Simulation summary

RPBE//rev-vdW-DF2 predicts that the reaction CHCHCHCHC* → CHCHCH* + CHC* on Al/Ni-terminated NiAl(110) has an energy barrier for the surface reaction from the adsorbed initial state of 1.55 eV.
r²SCAN+rVV10 gives a shorted capacitor of monoclinic (P21/c) Hf0.5Zr0.5O2 (001) between Ti-ended TiN(111) electrodes (8 cation planes thick, ordered alloy, clamped to the polar phase's lattice, twofold axis a along the polar phase's long axis, rock-salt TiN strained to fit the film, abrupt single-domain model) (remark: the same calculation in HSE06 missed its lab check) a conduction band offset from the electrode Fermi level, mean of both interfaces of 0.52 eV and a hole barrier height averaged over both interfaces of 3.85 eV.
DFT (r2SCAN) predicts that an O atom (neighbours Ga at 1.83 Å (which has 4 O), Zn at 1.98 Å (4 O), Zn at 2.15 Å (4 O); 2.41 Å from the defect) at interstitial H (charge 0; as H on metal; nearest metals Zn at 1.7 Å, Zn at 1.9 Å, Zn at 2.7 Å, In at 2.8 Å and Zn at 2.8 Å) in amorphous In-Ga-Zn-O (In:Ga:Zn = 1:3:2) (remark: a learned potential made the glass; this form is never the stable one in HSE06) has a ¹⁷O isotropic hyperfine coupling constant of -42.7 MHz, a principal ¹⁷O hyperfine coupling constant of smallest magnitude of -24.5 MHz, a principal ¹⁷O HFCC (middle in magnitude) of -24.7 MHz and a principal ¹⁷O hyperfine coupling constant of largest magnitude of -78.9 MHz.
RPA+rSE@PBEsol//r²SCAN+rVV10 gives H₂S on 1 ML Cl-capped Si(111) (one Cl atop each top Si) (0.87 intact molecules per nm²) (remark: not checked against measurements) an adsorption energy E_ads (negative = exothermic) of -0.15 eV.
DFT (r2SCAN) predicts that AlN in No. 186 (wurtzite, (101̄0)[1̄21̄0] shear, all other stress components relaxed) has an interatomic distance of the most elongated Al-N neighbor pair at 17.5% applied shear strain of 1.921 Å, an interatomic distance of the most elongated Al-N neighbor pair at 21% applied shear strain of 1.926 Å, an interatomic distance of the most elongated Al-N neighbor pair at 22.8% applied shear strain of 1.928 Å, an interatomic distance of the most elongated Al-N neighbor pair at 24.5% applied shear strain of 1.929 Å, an interatomic distance of the most elongated Al-N neighbor pair at 26.2% applied shear strain of 1.930 Å and an interatomic distance of the most elongated Al-N neighbor pair at 28% applied shear strain of 1.929 Å.
harmonic transition-state theory on r²SCAN+rVV10//rev-vdW-DF2 predicts that the reaction Al(CH2CHCH2)I* → AlI* + CH2CHCH2* on Al/Rh-terminated RhAl(110) (remark: the same calculation in rev-vdW-DF2 missed its lab check on barriers) has a log10 of the rate constant of the forward reaction in s⁻¹ at 200 °C of 9.1, a log10 of the rate constant of the forward reaction in s⁻¹ at 300 °C of 9.7, a log10 of the rate constant of the forward reaction in s⁻¹ at 400 °C of 10.1 and a log10 of the reverse reaction rate per site in s⁻¹ at unit coverages and 300 °C of 7.3.
PBEsol on rescaled r²SCAN geometries predicts that a freestanding nanowire (growth direction [101̄0], diameter 0.81 nm) of MoP in No. 187 (longitudinal transport at 300 K, one 20-atom Mo₁₀P₁₀ unit per period) (remark: not checked against measurements; partly reconstructed from the ideal cut) has a ballistic conductance at E − EF = -0.2 eV of 1.89 G₀, a ballistic conductance at E − EF = -0.1 eV of 1.39 G₀, a ballistic conductance at E − EF = +0.1 eV of 0.949 G₀ and a ballistic conductance at E − EF = +0.2 eV of 1.48 G₀.
harmonic transition-state theory on r²SCAN+rVV10//rev-vdW-DF2 gives the surface step MoO₂Cl₂* + Zn* → MoO₂Cl* + ZnCl* on an Mo(110) slab carrying 14.3 preadsorbed Zn atoms per nm² (1.12 nm² surface supercell) (remark: the same calculation in rev-vdW-DF2 missed its lab check on clean surfaces' barriers; the barrier may be too low, as DFT didn't follow the whole path; DFT didn't follow the whole path; may be too fast, as any rise to the separated fragments isn't counted) a log10 of the forward reaction rate per site in s⁻¹ at unit coverages and 200 °C of 13.0, a log10 of the forward reaction rate per site in s⁻¹ at unit coverages and 300 °C of 13.1 and a log10 of the forward reaction rate per site in s⁻¹ at unit coverages and 400 °C of 13.1.
DFT (r2SCAN) gives a Zn atom (bonded to 4 O; 2.36 Å from the defect) at interstitial H (charge +1; as a hydroxyl; nearest metals Ga at 2.4 Å, Zn at 2.4 Å, In at 3.1 Å, Ga at 3.3 Å and Ga at 3.3 Å) in amorphous InGaZnO4 of low density (5.24 g/cm³) (remark: such values missed their lab check; a learned potential made the glass) a ⁶⁷Zn quadrupolar coupling constant C_Q of 33.8 MHz and a quadrupolar asymmetry parameter ηQ of 0.05.
DFT (r2SCAN) predicts that Liᵢ in ZnO (minimum-energy configuration at every charge state) (remark: not checked against measurements) has an Ω_rel for q = +1 with EF at the valence-band maximum of 6.4 Å^3, a relaxation volume of the defect with charge +1, electron chemical potential at the CBM of 8.0 Å^3, a slope of defect formation energy vs. (001) biaxial tensile strain, charge state +1, Fermi level at VBM of -74 meV/% and a dE_f/dε (uniaxial stress ∥ [100], tensile ε > 0, q = +1, EF = E_VBM) of -19 meV/%.
r²SCAN ΔSCF on r²SCAN+rVV10 geometries predicts that a Mo atom (bonded to O and 4 Cl, and to O of the surface) of intact adsorbed MoOCl4 on α-cristobalite SiO₂ (101) with silanol number αOH = 4.9 nm⁻² (single silanols) (areal coverage of 0.61 per square nanometer) (remark: its lab check passed, but had no case like this; its calibration, in a metal, may not carry over; less sure, as electrons probably drifted into a level that the hole pulls down; functionals disagree widely; less sure for a transition metal in a compound) has a Mo 3d5/2 binding energy (referenced to the vacuum level of the adsorbate-free surface, calibrated to one measured line) of 239.14 eV.
r²SCAN-D4//ωB97X-D3(BJ) predicts that the gas-phase ion-pair formation e⁻ + Ir(EtCp)(CO) → Ir(CO)⁺ + EtCp⁻ + e⁻ (remark: not checked against measurements; a ground state's spin is unsure) has a thermochemical threshold at 0 K of 10.40 eV.
rev-vdW-DF2 with HSE06 band edges predicts that Siᵢ in polar orthorhombic ZrO₂ (chemical potentials referenced to the elemental phases) (remark: a lower state may be missing; an unsure finite-size correction; not checked against measurements) has a ΔHf (EF = E_VBM + Eg/2) of 1.27 eV and a favoured charge state with the Fermi energy at the middle of the band gap of 4 e.
DFT (r2SCAN) predicts that interstitial Ga in TiSi2 in Fddd (remark: not checked against measurements; it pushes an atom of Si off its site) has an E_sol(Ga) vs. bulk Ga of 2.71 eV.
PBE0-D3(BJ)/SMD//B3LYP-D4 predicts that aqueous-phase acidic hydrolysis of the silicon–nitrogen bond by H₃O⁺ in silicon nitride modeled as the Si(NH₂)F₂-N(SiH₃)₂ cluster (plus 3 explicit H2O, etchant conc. 1 M, proceeding associatively) (remark: this method missed its lab check; the change with temperature is unreliable; ωB97M-V's Si-N barriers are far below those from measured etch rates) has a decadic logarithm of the Eyring–Polanyi rate per bond in s⁻¹ at 80 °C with etchant at 1 mol dm⁻³ of 5.7 and a decadic logarithm of the Eyring–Polanyi rate per bond in s⁻¹ at 160 °C with etchant at 1 mol dm⁻³ of 5.3.
harmonic transition-state theory on RPBE//rev-vdW-DF2 predicts that acac_ad + NH₃_ad → Hacac_ad + NH₂_ad on the (101̄5) surface of Ru (Hacac: acetylacetone (enol), acac: acetylacetonate) has a log10 of the forward reaction rate per site in s⁻¹ at unit coverages and 200 °C of 4.2, a log10 of the forward reaction rate per site in s⁻¹ at unit coverages and 300 °C of 5.6, a log10 of the forward reaction rate per site in s⁻¹ at unit coverages and 400 °C of 6.6 and a log10 of the reverse reaction rate per site in s⁻¹ at unit coverages and 300 °C of 7.9.
r²SCAN+rVV10 predicts that wurtzite AlN with Ga on 4.17% of the cation sites and La on 4.17% of the cation sites (stress-free, one quasi-random Al44Ga2La2N48 cell) (remark: this method missed its lab check) has an electromechanical coupling coefficient k_t² of 6.3 %.
ωB97M-V//r²SCAN+rVV10 gives the reaction Sc* + F* + SiCl4(g) → ScCl* + SiFCl3(g) at a top Sc atom (originally bonded to 6 F) on ScF₃(100) surface at a six-coordinate site (surface unit cell of 1.62 nm²) (remark: not checked against measurements) a reaction energy of ligand uptake of -0.54 eV.
r²SCAN+rVV10 gives In/Nb co-substituted Hf₀.₅Zr₀.₅O₂ (monoclinic, P21/c) with cation fractions of 12.5% and 12.5%, respectively (zero stress, one Hf₁₂Zr₁₂In₄Nb₄O₆₄ special quasirandom structure (SQS)) an average AIM (Bader) charge of In of 2.03 e, an average AIM (Bader) charge of Hf of 2.72 e, an average AIM (Bader) charge of Zr of 2.68 e, an average AIM (Bader) charge of Nb of 2.88 e and an average AIM (Bader) charge of O of -1.32 e.
HSE06 + Boltzmann transport with a constant mean free path gives NbBe3 in R-3m (r2SCAN structure) (remark: not checked against measurements) a relative resistivity change in a transverse magnetic field (orbital effect, averaged over three axes, B times mean free path of 100 T nm) of 1.7 %, a relative resistivity change in a transverse magnetic field (orbital effect, averaged over three axes, B times mean free path of 1000 T nm) of 58 %, a longitudinal orbital magnetoresistance Δρ/ρ at Bℓ = 100 T nm, averaged over three axes of 0.98 % and a longitudinal orbital magnetoresistance Δρ/ρ at Bℓ = 1000 T nm, averaged over three axes of 26 %.
DFT (r2SCAN) gives interstitial N in monoclinic HfO2 in P21/c (remark: the spin is unsure; a lower state may be missing; the guest may have taken a host atom's site) a no. of unpaired electrons for defect charge -3 of 0.0.
ωB97M-V without VV10//ωB97X-D3(BJ) gives gaseous Mn(CO)5 (name: pentacarbonylmanganese) (remark: not checked against measurements) an average static electronic dipole polarizability of 16.1 Å^3.
HSE06-D3(BJ) on r²SCAN+rVV10 geometries gives a bilayer of GaSe-type Ga2SSe (Se-Ga-Ga-S from the bottom) on H-MoTe2 in AbA AccA stacking (registry given bottom first, anions in caps, strained to a shared lattice constant a) (remark: not checked against measurements; sensitive to the layer spacing, which this method didn't relax) an energy relative to AbA BaaB stacking of 129.12 meV per unit cell.
hybrid DFT (HSE06) predicts that the Vac(O)–Vac(O) pair in ordered Hf₀.₅Zr₀.₅O₂ in No. 7 (polar orthorhombic phase, Hf and Zr in alternate (001) planes, charge +1, spin 1/2, on the O site with 1 Hf and 2 Zr at a mean 2.11 Å and the O site with 2 Hf and 2 Zr at a mean 2.19 Å, about C1 symmetry, nucleus: O with 2 Zr at 2.06 to 2.13 Å and 1 Hf at 2.15 Å, 2.13 Å from the atom with the most spin) has a site-projected net spin of p character (PAW sphere) of 0.012 electrons.
DFT (r2SCAN) predicts that La-doped tetragonal (P42/nmc) ZrO₂ with La on 12.5% of cation sites and compensating vacancies on 3.12% of O sites (coherent with the (111) plane of the polar phase at 0% biaxial strain, in its own most stable orientation, one SQS supercell (Zr₂₈La₄O₆₂)) (remark: not checked against measurements; the tetragonal cell is distorted, and is tetragonal only on average) has a minimum pseudocubic lattice parameter of 5.175 Å, an intermediate edge length of the pseudocubic cell of 5.176 Å and a length of the longest pseudocubic cell edge of 5.252 Å.
hybrid DFT (HSE06) gives the Si(Ga)–Hᵢ pair in GaP (minimum-energy configuration at every charge state) (remark: the pair may not be bound; not checked against measurements) a trap level Et − Ev (2+/0) of 0.61 eV, a linear pressure coefficient of ε(+2/0) − E_VBM of -37 meV/GPa and a pressure derivative of the (+2/0) level depth below the conduction-band minimum of 17 meV/GPa.
DFT-PBEsol predicts that Cl substituting for Co at the coincidence interface of Si-terminated CoSi2(111) with bcc Ta(110) (one solute atom per 1.22 nm², matched at 5:8 surface cells, rotated by 24.7°, Ta strained by 0.5% and -1.5%) (remark: not checked against measurements; an idealized interface, with no sites tried inside the Ta; the solute relaxes over 1 Å off that site) has a minimum segregation energy over all sites, relative to a substitutional site in bulk CoSi₂ (negative if bound) of -0.95 eV.
B2GP-PLYP-D3(BJ)//ωB97X-D3(BJ) gives the gas-phase bond fission of BClBr₂ yielding BBr₂ + Cl (remark: not checked against measurements) an energy required to break the bond at T = 0 K of 4.96 eV.
ωB97M-V//ωB97X-D3(BJ) gives the dissociation of gaseous AsS into As and S atoms (remark: not checked against measurements) an energy required to break the bond at T = 0 K of 3.98 eV.
scalar-relativistic Hartree-Fock predicts that a pair of neutral Ca and Se atoms in vacuum (state: lowest found, energy reference: free atoms) (remark: not checked against measurements) has an interatomic potential at 2 Å of 1.485 eV and an interatomic potential at 2.2 Å of -0.479 eV.
ωB97M-V without VV10//ωB97X-D3(BJ) predicts that gaseous CrO2F2 (name: difluorodioxochromium) has a μ_tot of 0.19 D.
LAK on r²SCAN geometries gives Si₃Ge (P-4m2) doped with indium to 1.9×10²⁰ cm⁻³ (1.56% of the germanium sites) (atomically ordered alloy, neutral dopants on a regular lattice, r2SCAN cell of the dopant-free crystal, SOC off) (remark: not checked against measurements) an energy of the conduction valley at 0.33 of the way from Γ to Z relative to the band edge (undoped host) of 0.156 eV and a change on doping in the energy of the conduction valley at 0.33 of the way from Γ to Z relative to the band edge of -0.002 eV.